{"formula": "CoNiSi₂Ge₂", "sg": "#123", "case": "superlattice, 2/2 stacking", "xc": "revPBE", "calculated VBM–CBM gap [eV]": 0.00}
{"formula": "ordered Hf₁.₅Zr₁.₅CN", "sg": "#6", "case": "superlattice, 2/2 stacking", "xc": "DFT-LDA", "D(E) averaged from about 0.4 eV below to about 0.4 eV above EF [states/eV per atom]": 0.519}
{"formula": "CdCl2", "case": "sheet, two layers, turned 180°, Cl over Cd", "xc": "DFT (r2SCAN)", "CBM depth below vacuum [eV]": 3.89}
{"formula": "GaBPSb", "sg": "#156", "xc": "PET-MAD-S 1.6 (machine-learned potential)", "volume per atom [Å³/atom]": 19.2}
{"formula": "W₂CrMoN₄", "sg": "#164", "case": "superlattice, 1/1 stacking", "xc": "DFT (PBEsol)", "remark": "doubtful", "density [g/cm3]": 12.47, "average nearest-neighbour interatomic distance [Å]": 2.119, "lattice parameter a [Å]": 2.823, "unit-cell parameter c [Å]": 11.03, "average distance between Mo and its 6 nearest neighbours [Å]": 2.210, "average distance between Cr and its 6 nearest neighbours [Å]": 2.078}
{"formula": "ZrSSe", "case": "nanosheet, two monolayers in the same orientation, sulfur above zirconium", "xc": "PBE+D3(BJ)", "binding energy per unit area between the two layers [J m-2]": 0.359}
{"formula": "Cu₆GaSn", "sg": "#187", "case": "superlattice, 1/1 stacking", "xc": "DFT (r2SCAN)", "D(E) averaged from about 0.4 eV below to about 0.4 eV above EF [states/eV per atom]": 0.297}
{"formula": "Cu₂OS", "sg": "#115", "xc": "RPBE", "D(E) averaged from about 0.4 eV below to about 0.4 eV above EF [states/eV per atom]": 0.447}